{"formula": "ionizing collision of an electron with a free RuCl2(OH) molecule producing RuCl(OH) + Cl⁺ + 2e", "xc": "CCSD(T)//ωB97X-D3(BJ)", "remark": "not checked against measurements; a ground state's spin is unsure", "thermochemical threshold energy at 0 K [eV]": 15.48}
{"formula": "dissociative electron attachment to gas-phase TiS yielding S⁻ and Ti", "xc": "r2SCAN-D4//ωB97X-D3(BJ)", "remark": "not checked against measurements; a ground state's spin is unsure", "thermochemical threshold energy at 0 K [eV]": 3.41}
{"formula": "gas-phase dissociative ionization e⁻ + Zn(iPr)2 → Zn(iPr)⁺ + iPr + 2 e⁻", "xc": "B2GP-PLYP-D3(BJ)//ωB97X-D3(BJ)", "remark": "not checked against measurements", "thermochemical threshold energy at 0 K [eV]": 9.17}
{"formula": "gas-phase dissociative ionization e⁻ + BMe2(OCH2CF3) → BMe2⁺ + OCH2CF3 + 2 e⁻", "xc": "ωB97M-V//ωB97X-D3(BJ)", "remark": "not checked against measurements", "thermochemical threshold energy at 0 K [eV]": 11.81}
{"formula": "gas-phase dissociative ionization e⁻ + MoPhF5 → MoPhF4⁺ (rearranged) + F + 2 e⁻", "xc": "B2GP-PLYP-D3(BJ)//ωB97X-D3(BJ)", "remark": "not checked against measurements; a ground state's spin is unsure", "thermochemical threshold energy at 0 K [eV]": 11.85}
{"formula": "the gas-phase dissociative electron attachment e⁻ + SiF(NH2)3 → Si(NH2)3 + F⁻", "xc": "PBE0-D3(BJ)//ωB97X-D3(BJ)", "remark": "not checked against measurements", "thermochemical threshold energy at 0 K [eV]": 3.55}
{"formula": "the gas-phase ion-pair formation e⁻ + CF3CF2CH3 → CH3CF2⁺ + CF3⁻ + e⁻", "case": "parent molecule: 1,1,1,2,2-pentafluoropropane", "xc": "B2GP-PLYP-D3(BJ)//ωB97X-D3(BJ)", "remark": "not checked against measurements", "thermochemical threshold energy at 0 K [eV]": 10.06}
{"formula": "gas-phase negative ion formation via e⁻ + HfHCl3 → HfCl3⁻ + H", "xc": "CCSD(T)//ωB97X-D3(BJ)", "remark": "not checked against measurements", "thermochemical threshold energy at 0 K [eV]": 1.81}
{"formula": "the gas-phase dissociative electron attachment e⁻ + Ni(MeCp) → Ni⁻ + MeCp", "xc": "ωB97M-V//ωB97X-D3(BJ)", "remark": "not checked against measurements", "thermochemical threshold energy at 0 K [eV]": 1.73}
{"formula": "gas-phase dissociative ionization e⁻ + CF3C≡CH → CF3CC⁺ (rearranged) + H + 2 e⁻", "case": "parent molecule: 3,3,3-trifluoropropyne", "xc": "ωB97M-V//ωB97X-D3(BJ)", "thermochemical threshold energy at 0 K [eV]": 15.66}
{"formula": "gas-phase dissociative ionization e⁻ + MgCl(OiPr) → Mg(OiPr)⁺ (rearranged) + Cl + 2 e⁻", "xc": "ωB97M-V//ωB97X-D3(BJ)", "remark": "not checked against measurements", "thermochemical threshold energy at 0 K [eV]": 11.89}
{"formula": "the gas-phase ion-pair formation e⁻ + EtSH → CH2CH2SH⁺ (rearranged) + H⁻ + e⁻", "case": "parent molecule: ethanethiol", "xc": "B2GP-PLYP-D3(BJ)//ωB97X-D3(BJ)", "remark": "not checked against measurements", "thermochemical threshold energy at 0 K [eV]": 10.37}